Relaxed structures from a DFT study of the gas-phase ligand exchange GeH3Cl + AlH3 → GeH4 + AlH2Cl

They can include metastable forms and fragments. Learned potentials proposed many of the starting structures.

The reactants' complex (1 Al, 1 Cl, 1 Ge and 6 H atoms, singlet), relaxed in ωB97X-D3(BJ):
9
pbc="F F F"
Cl -1.326 -0.722 0.401
Ge 0.528 -0.304 1.518
H 1.66 -0.648 0.559
H 0.441 1.16 1.924
H 0.428 -1.265 2.706
Al -0.504 0.373 -1.671
H 0.297 -0.861 -2.279
H 0.365 1.442 -0.855
H -1.89 0.825 -2.302
